Simulation summary

* BiOI, sheet, +2.25% biaxial strain in its plane: DFT (LDA) IP 6.6 eV
* CrOCl, ultrathin sheet, -0.5% uniaxial strain in its plane, at right angles to a shortest lattice vector: PBEsol+U IP 6.8 eV
* ZrSnS2Se2, sheet, +1% biaxial strain in its plane: DFT (r2SCAN) (remark: doubtful) IP 6.5 eV
* Sb2SeS2, ultrathin sheet, +3% biaxial strain in its plane: PBEsol+D3(BJ) IP 5.4 eV
* Ga2TeSe, ultrathin sheet: DFT (r2SCAN) (remark: doubtful) IP 5.8 eV
* ScGeBiTe4, sheet, +1.5% biaxial strain in its plane: HSEsol (remark: doubtful) IP 6.3 eV
* GeSb2Se4, sheet: r2SCAN+rVV10 (remark: doubtful) IP 4.9 eV
* PbFI, ultrathin sheet: DFT (LDA) IP 6.7 eV